Q: What does DFT-r2SCAN give for tetragonal Ir-Fe-Ga compound Ir₂FeGa in P4/mmm?
A: The mean atomic volume is 13.7 Å³/atom.

Q: What does DFT-r2SCAN give for orthorhombic Pd₆B (palladium boride) in Fddd?
A: The mean atomic volume is 14.0 Å³/atom.

Q: What does r2SCAN+rVV10 give for tetragonal KNa₂AsS₄ in I4̄2m?
A: The mean atomic volume is 25.3 Å³/atom.

Q: What does r2SCAN+U+rVV10 give for monoclinic NiTc₂O₈ (nickel technetium oxide) in C2/m?
A: The mean atomic volume is 14.8 Å³/atom.